First-principles data

Within LC-ωPBE-D3(BJ)/SMD//B3LYP-D4 with no outer waters, the aqueous conversion of [AlF2(OH)(H2O)3] (octahedral, singlet) to [AlF2(OH)(H2O)] (tetrahedral, singlet) (balanced with H2O(l)) (remark: not checked against measurements) is found to have a change in standard Gibbs free energy at 25 °C of -13.3 kJ/mol.

the aqueous conversion of [In(OH)(H2O)5]²⁺ (octahedral, singlet) to [In(OH)(H2O)4]²⁺ (trigonal bipyramidal, singlet) (balanced with H2O(l)) was studied in r²SCAN-D4/SMD//B3LYP-D4 with no outer waters (remark: not checked against measurements), where its change in standard Gibbs free energy at 25 °C equals 30.9 kJ/mol.

the aqueous conversion of [In(C3H5NO2S)(H2O)4]⁺ (octahedral, singlet, ligand bound by 1 amine N and 1 thiol S) to [In(C3H5NO2S)(H2O)3]⁺ (octahedral, singlet, ligand bound by 1 amine N, 1 carboxyl O and 1 thiol S) (balanced by liquid water; ligand, in any protonation state: L-cysteinate) was studied in ωB97M-V/SMD//B3LYP-D4 with 12 explicit outer waters and a learned potential's vibrations (remark: not checked against measurements; unsure by about 10 kJ/mol), where its change in standard Gibbs free energy at 25 °C equals 20.0 kJ/mol.

Within LC-ωPBE-D3(BJ)/SMD//B3LYP-D4 with no outer waters, the aqueous conversion of [Zn(C2H7NO)2(H2O)2]²⁺ (octahedral, singlet, ligand bound by 2 alcohol OH and 2 amine N, protonated at coordinated alcohol O ×2) to [Zn(C2H7NO)2(H2O)3]²⁺ (octahedral, singlet, ligand bound by 1 alcohol OH and 2 amine N, protonated at alcohol O and coordinated alcohol O) (balanced by liquid water; ligand, in any protonation state: ethanolamine) (remark: not checked against measurements) is found to have a change in standard Gibbs free energy at 25 °C of 22.2 kJ/mol.

Within ωB97M-V/SMD//B3LYP-D4 with no outer waters, the octahedral-to-trigonal-bipyramidal coordination change from singlet [CdCl(H2O)5]⁺ to singlet [CdCl(H2O)4]⁺ in water (balanced with H2O(l)) (remark: not checked against measurements) is found to have a change in standard Gibbs free energy at 25 °C of 2.0 kJ/mol.

the aqueous conversion of [Hg(NH3)2(H2O)3]²⁺ (trigonal bipyramidal, singlet) to [Hg(NH3)2(H2O)2]²⁺ (seesaw, singlet) (balanced with H2O(l)) was studied in LC-ωPBE-D3(BJ)/SMD//B3LYP-D4 with no outer waters (remark: not checked against measurements), where its change in standard Gibbs free energy at 25 °C equals -9.8 kJ/mol.

the aqueous conversion of [InI(H2O)5]²⁺ (octahedral, singlet) to [InI(H2O)6]²⁺ (pentagonal bipyramidal, singlet) (balanced with H2O(l)) was studied in PBE0-D3(BJ)/SMD//B3LYP-D4 with no outer waters (remark: not checked against measurements), where its change in standard Gibbs free energy at 25 °C equals 22.2 kJ/mol.

Within ωB97M-V/SMD//B3LYP-D4 with no outer waters, the aqueous conversion of [SnCl(H2O)3]⁺ (seesaw, singlet) to [SnCl(H2O)4]⁺ (square pyramidal, singlet) (balanced by liquid water) (remark: not checked against measurements) is found to have a change in standard Gibbs free energy at 25 °C of 12.1 kJ/mol.

Within PBE0-D3(BJ)/SMD//B3LYP-D4 with no outer waters, the aqueous conversion of [HfF(OH)2(H2O)4]⁺ (pentagonal bipyramidal, singlet) to [HfF(OH)2(H2O)5]⁺ (dodecahedral, singlet) (balanced with H2O(l)) (remark: not checked against measurements) is found to have a change in standard Gibbs free energy at 25 °C of 28.1 kJ/mol.

Within ωB97M-V/SMD//B3LYP-D4 with 12 explicit outer waters and a learned potential's vibrations, the aqueous conversion of [In(C2H3O3)(H2O)4]²⁺ (octahedral, singlet, ligand bound by 1 alcohol OH and 1 carboxyl O, protonated at coordinated alcohol O) to [In(C2H3O3)(H2O)6]²⁺ (capped trigonal prismatic, singlet, ligand bound by 1 carboxyl O, protonated at alcohol O) (balanced by liquid water; ligand, in any protonation state: glycolate) (remark: not checked against measurements; unsure by about 10 kJ/mol) is found to have a change in standard Gibbs free energy at 25 °C of 24.0 kJ/mol.

the aqueous conversion of [RuO3(OH)(H2O)]⁻ (trigonal bipyramidal, triplet) to [RuO2(OH)3]⁻ (trigonal bipyramidal, triplet) (balanced with H2O(l)) was studied in ωB97M-V/SMD//B3LYP-D4 with no outer waters (remark: not checked against measurements), where its change in standard Gibbs free energy at 25 °C equals 5.6 kJ/mol.

Within LC-ωPBE-D3(BJ)/SMD//B3LYP-D4 with no outer waters, the aqueous conversion of [VCl2(OH)(H2O)3] (octahedral, triplet) to [VCl2(OH)(H2O)2] (trigonal bipyramidal, triplet) (balanced by liquid water) (remark: not checked against measurements) is found to have a change in standard Gibbs free energy at 25 °C of 10.8 kJ/mol.